With LDA, we obtain for Al₁₀Co₂NiTi (space group I4/mmm, #139) (remark: doubtful: it includes the strain energy of another functional's geometry) a ΔH_mix relative to TiCoAl₅ (P4/mmm) and NiCoAl₅ (P4/mmm) of 28.32 meV atom⁻¹.